Calculated properties

## amorphous In-Zn-O with In:Zn = 2:1, O atom (neighbours In at 2.17 Å (which has 6 O), In at 2.20 Å (3 O), In at 2.23 Å (6 O), In at 2.34 Å (6 O); 3.5 Å from the defect) at an O vacancy (charge 0; the missing O was bonded to 3 In; nearest metals In at 1.7 Å, In at 1.8 Å, In at 2.8 Å, In at 3.3 Å and In at 3.7 Å)
LAK ΔSCF on r2SCAN geometries results
remark: not checked against measurements; a learned potential made the glass
O 1s binding energy relative to the average for oxygen in the defect-free film: -0.33 eV

## a-SiO₂/a-InGaZnO₄ stack, O atom (bonded to 1 Si at 1.67 Å, 1 Ga at 1.87 Å and 1 In at 2.45 Å; at the interface) in a stack
PBEsol ΔSCF on HSE06 geometries results
remark: atoms' shifts narrowly missed their lab check; one small model of the interface
O 1s core-level shift with respect to the mean binding energy in the a-InGaZnO₄ interior: 1.30 eV
initial-state contribution to the O 1s core-level shift relative to the mean line inside the amorphous InGaZnO₄: 0.56 eV
final-state part of the O 1s CLS (vs. a-InGaZnO₄ interior mean): 0.74 eV

## amorphous Ga-Zn-O with Ga:Zn = 1:1, O atom (neighbours Ga at 1.80 Å (which has 4 O), Zn at 1.88 Å (4 O), Zn at 2.03 Å (4 O)), quenched sample no. 2, free of defects
LAK ΔSCF on r2SCAN geometries results
remark: not checked against measurements; a learned potential made the glass
O 1s binding energy relative to the average for oxygen in the defect-free film: -0.21 eV

## α-quartz SiO2 in P3221, interstitial Pt, charge 0, atom: O with 2 Si at 1.64 to 1.80 Å and 1 Pt at 2.01 Å, 2.0 Å from the defect
PBEsol ΔSCF on r2SCAN geometries results
remark: such values missed their lab check
O 1s XPS chemical shift relative to the defect-free host: 0.08 eV

## baddeleyite (ZrO₂), Hg_Zr defect, charge -2, atom: O with 2 Zr at 1.97 to 2.08 Å and 1 Hg at 2.22 Å, 2.2 Å from the defect
PBEsol ΔSCF on r2SCAN geometries results
remark: such values missed their lab check
O 1s BE shift referenced to the same crystallographic site in the pristine host: -0.76 eV
ΔE_B(O 1s) relative to the perfect-crystal O site average: -0.98 eV

## monoclinic HfO2(001) on amorphous SiO2, O atom (bonded to 4 Hf at 2.11 to 2.52 Å; 2.5 Å from the defect's centre; 2.6 Å into the monoclinic HfO2 from the interface) at an O vacancy (charge 0; 1.5 Å into the monoclinic HfO2 from the interface) in a stack
HSE06 ΔSCF results
remark: atoms' shifts narrowly missed their lab check; one small model of the interface
E_B(O 1s) − mean E_B(O 1s, interior of defect-free monoclinic HfO₂): 0.29 eV

## amorphous In-Zn-O with In:Zn = 1:3, O atom (neighbours Zn at 1.95 Å (which has 3 O), Zn at 1.98 Å (4 O), In at 2.09 Å (5 O), In at 2.13 Å (6 O); 2.78 Å from the defect) at an O vacancy (charge 0; the missing O was bonded to 2 In and 2 Zn; nearest metals Zn at 1.6 Å, In at 2.0 Å, Zn at 2.2 Å, In at 2.6 Å and Zn at 2.7 Å)
r2SCAN ΔSCF results
remark: not checked against measurements; a learned potential made the glass; it may ionize in a larger cell
O 1s binding energy relative to the average for oxygen in the defect-free film: -0.39 eV

## amorphous In-Zn-O with In:Zn = 1:2, O atom (of a hydroxyl; neighbours Zn at 2.04 Å (which has 4 O), In at 2.17 Å (6 O), In at 2.24 Å (5 O); H at 0.979 Å; 0.98 Å from the defect) at interstitial H (charge +1; as a hydroxyl; nearest metals Zn at 2.5 Å, In at 2.5 Å, In at 2.7 Å, In at 2.7 Å and In at 2.8 Å)
LAK ΔSCF on r2SCAN geometries results
remark: a learned potential made the glass; without the cell's charged background, about 0.2 eV higher per unit of positive charge
O 1s binding energy relative to the average for oxygen in the defect-free film: 1.97 eV